GeO2 in C2/m, -0.5% uniaxial strain along [001]
functional: PBEsol
conduction-band effective mass: 0.54 m0

C10H6Se2 in P-1, No. 2
functional: r2SCAN+D3(BJ)
conduction-band effective mass: 1.40 m0

SrPb5Te6 in C2/m, No. 12, (001)-plane biaxial strain: -3%
functional: r2SCAN
conduction-band effective mass: 0.16 m0

LaBi3Mo4N12 in C2, No. 5
functional: PBEsol
conduction-band effective mass: 1.03 m0